Within DFT-PBEsol, the band of the antisymmetric C-H stretch of CH2 bonded to C and N (2 modes per cell) at the reacting site after the step O-SiMe3* + SiH2(NEt2)2 → O-SiH2(NEt2)* + SiMe3(NEt2) (earlier: SiMe3(NMe2) binds at O-H and loses NMe2 as HNMe2) on Q³ α-cristobalite SiO2(101) surface (4.9 SiOH nm⁻²) (cell area 1.6 nm²) (remark: the product may have lower forms) is found to have an average bond length for the stretching mode of 1.106 Å.